Simulation summary

When Si3GeSn2 [I-4m2] is calculated with PET-OMat-S (machine-learned potential) (remark: without LO-TO splitting), the ω_max(Γ) is 355 cm⁻¹.